Simulation summary

With PBE+D3(BJ), we obtain for a two-dimensional structure of BiSbTe2Se [R3m] (3-layer) a computed bandgap energy of 0.2 eV.
With DFT (PBEsol), we obtain for the (100) surface plane of PrCuAl3 [I4mm] (4.2 Å thick film) a computed bandgap energy of 0.0 eV.